According to DFT (PBE), trigonal CsCaYCl6 (cesium calcium yttrium chloride) in P-31c, no. 163 has a ρ of 2.33 g/cm3, an E_compound − E_competing phases of -15 meV/atom and a crystal binding energy relative to isolated atoms of 4.08 eV/atom.
According to DFT (r2SCAN), orthorhombic AgTe3 (silver telluride) in P2_12_12, no. 18 has a ρ of 5.94 g/cm3, an E_compound − E_competing phases of 59 meV/atom, a crystal binding energy relative to isolated atoms of 2.40 eV/atom and a DOS(E_F) of 0.29 per eV per atom.
According to DFT (r2SCAN), tetragonal TiWC2 (titanium tungsten carbide) in I4_1/amd, no. 141 has a ρ of 10.46 g/cm3, an E_compound − E_competing phases of 102 meV/atom, a crystal binding energy relative to isolated atoms of 7.47 eV/atom and a DOS(E_F) of 0.38 per eV per atom.
At the r²SCAN+rVV10 level, orthorhombic Ba2HOCl in Cmme, no. 67 shows a ρ of 4.46 g/cm3, an E_compound − E_competing phases of 41 meV/atom and a crystal binding energy relative to isolated atoms of 4.43 eV/atom.
At the DFT (r2SCAN) level, rhombohedral K3(CO3)F in R-3c, no. 167 shows a ρ of 2.55 g/cm3, an E_compound − E_competing phases of 3 meV/atom and a crystal binding energy relative to isolated atoms of 4.61 eV/atom.
According to DFT (PBE), tetragonal K4MnAsCl3 in P4/nmm, no. 129 has a ρ of 2.41 g/cm3 and a crystal binding energy relative to isolated atoms of 2.99 eV/atom.
At the r²SCAN+rVV10 level, ReOCl3 in P42/mnm shows a ρ of 4.82 g/cm3, an E_compound − E_competing phases of -22 meV/atom and a crystal binding energy relative to isolated atoms of 4.10 eV/atom.
According to DFT (r2SCAN), CaNi2CuIn2 in P6/mmm has a ρ of 7.03 g/cm3, a crystal binding energy relative to isolated atoms of 3.57 eV/atom and a DOS(E_F) of 0.615 per eV per atom.